DFT results

| compound | symmetry | functional | result |
|---|---|---|---|
| PuK2O2Cl4 | C2/m | r2SCAN+rVV10 shifted to the HSE06 gap | n(0) 1.77; electronic contribution to the dielectric constant 3.12; refractive index at 589 nm 1.81; long-wavelength birefringence 0.049; birefringence Δn at 589 nm 0.059; reciprocal dispersive power 17 |
| C11H8O4 | P-1 | r2SCAN+rVV10 shifted to the HSE06 gap | n(0) 1.85; electronic contribution to the dielectric constant 3.42; refractive index at 589 nm 1.95; long-wavelength birefringence 0.642; birefringence Δn at 589 nm 0.805; reciprocal dispersive power 9.7 |
| C14H6Br2S4 | P21/c | r2SCAN+rVV10 shifted to the HSE06 gap | n(0) 2.20; electronic contribution to the dielectric constant 4.84; refractive index at 589 nm 2.61; long-wavelength birefringence 0.896; birefringence Δn at 589 nm 1.689; threshold energy for direct absorption of 1 per micrometer 2.53 eV |
| C13H15NO4 | P-1 | r2SCAN+rVV10 shifted to the HSE06 gap | n(0) 1.74; electronic contribution to the dielectric constant 3.02; refractive index at 589 nm 1.79; long-wavelength birefringence 0.348; birefringence Δn at 589 nm 0.409; reciprocal dispersive power 18 |
| SnH3SBr3 | Pmc21 | r2SCAN+rVV10 shifted to the HSE06 gap | n(0) 2.32; electronic contribution to the dielectric constant 5.40; refractive index at 589 nm 2.62; long-wavelength birefringence 0.248; birefringence Δn at 589 nm 0.290; threshold energy for direct absorption of 1 per micrometer 1.45 eV |
| Ac2PmCs3Se6 | C2/m | r2SCAN+rVV10 shifted to the HSE06 gap | n(0) 2.20; electronic contribution to the dielectric constant 4.83; refractive index at 589 nm 2.32; long-wavelength birefringence 0.075; birefringence Δn at 589 nm 0.102; reciprocal dispersive power 12 |
| BiAgCaTe3 | P21/m | r2SCAN+rVV10 shifted to the HSE06 gap | n(0) 3.58; electronic contribution to the dielectric constant 12.8; refractive index at 589 nm 4.95; long-wavelength birefringence 0.232; birefringence Δn at 589 nm 0.522; threshold energy for direct absorption of 1 per micrometer 1.83 eV |
| CsKPbBr4 | I4mm | r2SCAN+rVV10 shifted to the HSE06 gap | n(0) 1.88; electronic contribution to the dielectric constant 3.54; refractive index at 589 nm 1.99; long-wavelength birefringence 0.059; birefringence Δn at 589 nm 0.119; reciprocal dispersive power 8.5 |